| Formula | Case | Theory | Remark | a_iso(¹¹B) [MHz] | b(¹¹B) (A∥ = a + 2b) [MHz] |
|---|---|---|---|---|---|
| c-boron nitride | nearest-neighbor V_B–O_N pair, charge 0, spin 1, about C3v symmetry, nucleus: B with 4 N at 1.56 Å, 2.88 Å from the atom with the most spin, mean of 6 alike | HSE06 hybrid DFT | in a test radical the isotropic part was over 25% off the all-electron value | -0.96 | 0.37 |